Simulation summary

r2SCAN meta-GGA predicts that heavily doped Si (Fd-3m) with Al substituting for 1.85% of the host atoms (9.2×10²⁰ cm⁻³) (periodic array of neutral dopants, at the undoped r2SCAN lattice) (remark: not checked against measurements) has a calculated band gap change due to dopant-induced lattice strain alone of 0.009 eV.

r2SCAN meta-GGA gives heavily doped Ge (Fd-3m) with Sb substituting for 1.56% of the host atoms (6.8×10²⁰ cm⁻³) (periodic array of neutral dopants, at the undoped r2SCAN lattice) (remark: not checked against measurements; rough, as the carriers share unlike valleys) a calculated band gap change due to dopant-induced lattice strain alone of -0.043 eV.

r2SCAN meta-GGA gives heavily germanium-doped silicon (Fd-3m, 3.12% of sites substituted, 1.5×10²¹ cm⁻³) (periodic array of neutral dopants, at the undoped r2SCAN lattice) (remark: not checked against measurements) a calculated band gap change due to dopant-induced lattice strain alone of 0.006 eV.

r2SCAN meta-GGA predicts that Si (Fd-3m) with Sn on 1.56% of the Si sites (7.7×10²⁰ cm⁻³) (periodic array of neutral dopants, at the undoped r2SCAN lattice) (remark: not checked against measurements) has a calculated band gap change due to dopant-induced lattice strain alone of 0.016 eV.